Computed values

Task: estimate the r²SCAN result for Pd₄Ag₂Au₃ (space group C2/m, monoclinic).
Answer: average Bader charge of Pd 0.01 e, average Bader charge of Ag 0.22 e and average Bader charge of Au -0.16 e

Q: What does r²SCAN give for Sr₂Pd₆Ge (space group C2/m, monoclinic)?
A: The average Bader charge of Sr is 1.36 e, the average Bader charge of Pd is -0.49 e and the average Bader charge of Ge is 0.25 e.

Task: estimate the r²SCAN result for Ca₃Pd₄Sb₄ (space group Immm, orthorhombic).
Answer: average Bader charge of Ca 1.40 e, average Bader charge of Pd -0.58 e and average Bader charge of Sb -0.47 e

Q: What does r²SCAN give for LiPb₂MnO₆ (space group R3, rhombohedral)?
A: The average Bader charge of Li is 0.91 e, the average Bader charge of Pb is 1.90 e, the average Bader charge of Mn is 1.96 e and the average Bader charge of O is -1.11 e.

Task: estimate the r²SCAN result for Ca₂Ag₃Al (space group P6₃/mmc, hexagonal).
Answer: average Bader charge of Ca 1.35 e, average Bader charge of Ag -0.93 e and average Bader charge of Al 0.11 e

Task: estimate the r²SCAN result for CaCoB₄ (space group Pbam, orthorhombic).
Answer: average Bader charge of Ca 1.36 e, average Bader charge of Co 0.33 e and average Bader charge of B -0.42 e

Q: What does r²SCAN give for Ti₄ZnGeC₂ (space group P6̄m2, hexagonal)?
A: The average Bader charge of Ti is 1.51 e, the average Bader charge of Zn is -0.90 e, the average Bader charge of Ge is -1.02 e and the average Bader charge of C is -2.06 e.

Q: What does r²SCAN give for Ac2NpPuN6 (space group P21/c)?
A: The average Bader charge of Ac is 2.13 e, the average Bader charge of Np is 2.29 e, the average Bader charge of Pu is 2.17 e and the average Bader charge of N is -1.45 e.